Computed values

HSE06 on r²SCAN geometries gives a Ga atom (bonded to 4 O; 3.27 Å from the defect) at an O vacancy holding two H (charge 0; as two H on metals; the missing O was bonded to 2 In and 1 Zn; nearest metals In at 2.0 Å, Zn at 2.1 Å, In at 2.1 Å, Zn at 3.6 Å and Zn at 3.6 Å) in low-density amorphous structure of InGaZnO<sub>4</sub> at 5.53 grams per cubic centimetre (remark: such values missed their lab check; a learned potential made the glass) a ⁷¹Ga quadrupole coupling C_Q (eQV_zz/h) of -21.9 MHz.